DFT results

We ran PET-OMat-S (machine-learned potential) on Sr2Cu2In2Se5S in Cm and found that its bulk modulus B0 is 34 GPa.

When the (11-20) surface plane of calcium mercury bromide (CaHgBr2) in No. 166 (10.4 Å thick) is calculated with DFT (LDA), the valence band maximum below the vacuum level is 4.83 eV.

We ran DFT-PBEsol on Mn incorporated on the Nb sublattice (Mn_{Nb}) in Nb-Fe-Rh compound NbFe4Rh in No. 216 (substituted fraction x = 1/4) (remark: doubtful) and found that its average DOS within approximately ±0.4 eV of the Fermi level is 1.076 states/eV per atom, its near-EF spin polarization is 0.15 %, its net spin magnetic moment per cell is 24.71 Bohr magnetons and its largest atomic spin magnetic moment is 2.978 Bohr magnetons.

When the (010) surface plane of ordered In1.5Al0.5NAs in No. 8 (7.3 Å thick) is calculated with DFT-PBEsol, the γ_surf is 0.42 J/m2.

When the (11-20) surface plane of Mn-Fe-Ni compound MnFe3Ni in No. 160 (6.1 Å thick) is calculated with HSE12s, the calculated bandgap energy is 0.00 eV.

We ran N12 on B substituting for C in MgCN2 in P63/mmc (12.5% B) (remark: doubtful: the moment doesn't fit the electron count, so bands are partly filled on this k-mesh) and found that its net spin magnetic moment per cell is 0.850 Bohr magnetons and its largest atomic spin magnetic moment is 0.216 Bohr magnetons.

When the (110) surface of Sc5PdNi4 in P4/mmm (6.7 Å film) is calculated with SevenNet-0 (machine-learned potential), the γ_surf is 1.13 J/m2.

When the (010) surface of Hf2NbWC4 in C2/m (4.7 Å film) is calculated with DFT-HSE06, the average DOS within approximately ±0.2 eV of the Fermi level is 0.279 states/eV per atom.

When the (110) surface plane of Co-Ni-Al compound Co2NiAl3 in No. 123 (8.0 Å thick) is calculated with DFT (LDA), the work function is 4.94 eV.

When As incorporated on the Al sublattice (As_{Al}) in C38-type manganese aluminum germanide (substituted fraction x = 1/8) is calculated with mBEEF (remark: doubtful: it includes the strain energy of another functional's geometry), the ΔE_sub is 1.28 eV.

We ran DFT-r2SCAN on a neutral missing Ti atom (v_{Ti}) (site 1 of 5) in Ti-Ag-In compound Ti12AgIn3 in No. 123 (32-atom supercell, referenced to the pure elements) and found that its ΔEf is 1.53 eV.

We ran rMS-RPBEl on H2CuSe2O6 in No. 14 (remark: not the ground state) and found that its largest atomic spin magnetic moment is 0.676 Bohr magnetons.